First-principles data

Crystal  System  Functional  Remark  Total energy relative to the perovskite end members (0.25 SrTiO$_3$ + 0.75 SrSnO$_3$) [meV per formula unit]
perovskite SrTiO$_3$ with 6 Ti replaced by Sn in a supercell of 8 formula units  single quasi-random supercell, zero stress  DFT-LDA  not checked against measurements  32.1